DFT results

| Formula | Space group | Theory | Remark | Mixing enthalpy with respect to Immm Cu4Zn3 and Immm Cu4Li3 [meV per atom] |
|---|---|---|---|---|
| Cu8Li3Zn3 | C2/m, monoclinic | hybrid DFT (HSE06) | doubtful: it includes the strain energy of another functional's geometry | -39.83 |